DFT results

Task: estimate the r2SCAN+rVV10 result for full-Heusler Li2TlBi.
Answer: total magnetic moment per atom 0.00 μ_B/atom

Q: What does r2SCAN+rVV10 give for CuNiFeKrS4 (#147)?
A: The atomic volume is 20.4 A^3/atom.

Q: What does DFT-r2SCAN give for a (102) slab of ordered Sn0.5Ge0.5S (#4)?
A: The surface energy σ is 0.27 J/m2.

Q: What does DFT-r2SCAN give for AlB (#5)?
A: The total magnetic moment per atom is 0.00 μ_B/atom.

Task: estimate the DFT-r2SCAN result for a (100) slab of ordered Na0.5Li0.5LuN4O12 (#1) (remark: may be polar).
Answer: surface energy σ 0.14 J/m2

Q: What does DFT-r2SCAN give for Li2SiTeO6 (#146)?
A: The total magnetic moment per atom is 0.00 μ_B/atom.

Task: estimate the PBEsol+DMFT at 600 K with a fixed double counting result for BaCoN (#63) (double counting: fixed, bands: pbesol, kelvin: 600).
Answer: spectral weight on magnetic ions normalised to the total at the poorer edge of the DMFT energy gap, assigned 0 if there is no gap or a broad band sets it 0.00 %

Q: What does r2SCAN+rVV10 give for Ge3Se4 (#164)?
A: The atomic volume is 23.2 A^3/atom.

Q: What does DFT-r2SCAN give for VCrMn4Ge2C2 (#38)?
A: The B0 is 146 GPa.

Task: estimate the DFT-r2SCAN result for Al3C2 (#164).
Answer: formation energy per atom -0.14 eV atom⁻¹

Task: estimate the DFT-r2SCAN result for Ti7CrGa4 (#194).
Answer: total magnetic moment per atom 0.12 μ_B/atom

Task: estimate the r2SCAN+U result for Sr2CuTaO6 (#225).
Answer: volumetric mass density 7.01 g/cm3 and decomposition energy ΔEd (compound minus competing phases) 28 meV/atom

Q: What does DFT-r2SCAN give for BaMnZn2GeAs (#63)?
A: The computed Eg is 0.00 eV.

Q: What does r2SCAN+rVV10 give for ScCoBi7 (#143)?
A: The formation energy per atom is -0.11 eV atom⁻¹.

Task: estimate the DFT-r2SCAN result for ScZn4Ge2 (P-3m1).
Answer: total magnetic moment per atom 0.00 μ_B/atom

Task: estimate the DFT-HSE06 result for Na5HfP3 (P21/c).
Answer: computed smallest direct gap 1.81 eV, volumetric mass density 3.13 g/cm3 and decomposition energy ΔEd (compound minus competing phases) -7 meV/atom

Task: estimate the DFT-r2SCAN result for NbVMn6 (#123).
Answer: computed Eg 0.00 eV

Q: What does diffusion Monte Carlo on cohesion (with LDA's fixed nodes) give for CsCl-type SrO?
A: The E_coh (DMC) is 4.79 eV atom⁻¹.
In experiments on SrO (Fm-3m), the cohesive energy is 1002 kJ/mol (atomization energy of the solid, per formula unit).

Task: estimate the DFT-r2SCAN result for YScF6 (#11).
Answer: volumetric mass density 4.50 g/cm3, decomposition energy ΔEd (compound minus competing phases) 28 meV/atom and atomization energy per atom 6.02 eV atom⁻¹

Q: What does DFT-r2SCAN give for WMn (#221)?
A: The atomic volume is 13.9 A^3/atom.

Task: estimate the DFT-r2SCAN result for GaHfN (#156).
Answer: formation energy per atom -1.22 eV atom⁻¹

Q: What does r2SCAN+U give for Zn7FeScO10 (#6)?
A: The B0 is 157 GPa.

Task: estimate the DFT-PBEsol result for TiCr2Ga (#225).
Answer: shear modulus 49 GPa and Young's modulus 132 GPa

Task: estimate the the RPA on formation and cohesion (on r2SCAN's orbitals) result for Y4Sc5Zr2Rh9B16 (#191).
Answer: RPA atomization energy per atom 6.09 eV atom⁻¹